Simulation summary

* Pd5Zn4Al(110) (P4/mmm), 8.6 Å thick film: DFT (r2SCAN) mean distance to the nearest neighbour 2.576 Å, distance between the film's outermost nuclei 6.693 Å, shortest distance between two atoms 2.512 Å
* LaY5Bi6(010) (C2/m), 6.7 Å thick film: DFT (r2SCAN) mean distance to the nearest neighbour 3.134 Å, distance between the film's outermost nuclei 4.897 Å, shortest distance between two atoms 3.061 Å
* TaCu5 (P4/mmm), (110) surface, 3.8 Å film: DFT (r2SCAN) mean distance to the nearest neighbour 2.443 Å, distance between the film's outermost nuclei 1.873 Å, shortest distance between two atoms 2.404 Å
* L12 Mn3Sb(111), 6.5 Å thick film: DFT (r2SCAN) mean distance to the nearest neighbour 2.672 Å, distance between the film's outermost nuclei 5.203 Å, shortest distance between two atoms 2.651 Å